At the AM05 level, InGa2Al2Sb2As3 [Cm] (remark: doubtful: it includes the strain energy of another functional's geometry) shows a ΔH_mix relative to InGa2Al2Sb5 (Cm) and InGa2Al2As5 (Cm) of 14.42 meV per atom.